DFT results

Calculations on KI [Fm-3m] (at 3 GPa) with DFT-PBEsol yield a K<sub>0</sub> of 26 GPa. In the lab, KI (Fm-3m) at ambient pressure shows a bulk modulus of 11.51 GPa (295 K, isothermal).